DFT results

| formula | symmetry | theory | remark | net magnetic moment [μB/atom] |
|---|---|---|---|---|
| Nd2SnO2 | I4/mmm, no. 139 | r2SCAN | 4f moments left out | 0.00 |
| Ba3Mn2O8 (barium manganate(V)) | R-3m, no. 166 | r2SCAN | - | 0.00 |
| Ag2Te (silver telluride) | R3, no. 146 | PBE | - | 0.00 |
| Ag(NH3)Br | P21/m, no. 11 | r2SCAN+rVV10 | - | 0.00 |
| V2ReRu | Fm-3m, no. 225 | r2SCAN | - | 0.16 |
| Li2PbO2 | Imm2, no. 44 | r2SCAN | - | 0.00 |
| Zn3Al2Sb2Te3 | C2 | r2SCAN+rVV10 | - | 0.00 |
| BiZnF6 | R-3, no. 148 | r2SCAN | - | 0.00 |
| CaIn2As2 | P63/mmc, no. 194 | r2SCAN | - | 0.00 |
| LiZn2GaO4 | Pc, no. 7 | r2SCANh | - | 0.00 |
| TiPt2 | I4/mmm, no. 139 | r2SCAN+D4 | the magnetic order is undecided | 0.21 |
| NaCrAs | P4/nmm, no. 129 | r2SCAN+rVV10 | - | 0.00 |